Compound, Symmetry, Functional, States at the Fermi level [per eV per atom]
W2IrB2, Immm, r²SCAN, 0.36
CaPb3, Pm-3m, r²SCAN, 0.26
Sc2RhAl, Fm-3m, r²SCAN, 0.51
Mg4NiAg, P4/mmm, r²SCAN, 0.40